ZnNi5 [Cmmm] was studied in optPBE-vdW (remark: doubtful: it includes the strain energy of another functional's geometry), where its enthalpy of formation equals -0.1 eV atom⁻¹.